DFT results

Formula & Symmetry & Case & Functional & Remark & Result \\
\hline
zinc-blende gallium(III) phosphide & #216 & complex formed by substitutional nitrogen on the phosphorus site and a missing gallium atom, charge -2, spin 1/2, about C1 symmetry, nucleus: P with 4 Ga at 2.36 to 2.41 Å, 3.96 Å from the atom with the most spin & HSE06 & - & N↑ − N↓ in the atom's Voronoi cell 0.039 electrons; spin-up minus spin-down s occupation in the atom's PAW sphere 0.002 electrons; spin-up minus spin-down p occupation in the atom's PAW sphere 0.024 electrons \\
tetragonal rutile stannic oxide & - & complex formed by substitutional zinc on the tin site and substitutional zinc on the tin site, charge -3, spin 1/2, about Cs symmetry, nucleus: Sn with 6 O at 2.05 to 2.07 Å, 4.81 Å from the atom with the most spin, mean of 2 alike & PBEsol on HSE06 geometries & a mean over unlike nuclei or directions; another electronic state than HSE06's & N↑ − N↓ in the atom's Voronoi cell 0.000 electrons \\